Simulation summary

| Compound | Method | Remark | Thermochemical threshold energy at 0 K [eV] |
|---|---|---|---|
| gas-phase dissociative ionization e⁻ + AlMe2(NMe2) → AlMe2 + NMe2⁺ + 2 e⁻ | B2GP-PLYP-D3(BJ)//ωB97X-D3(BJ) | not checked against measurements; a ground state's spin is unsure; the ion is taken intact, though it has a lower isomer | 12.88 |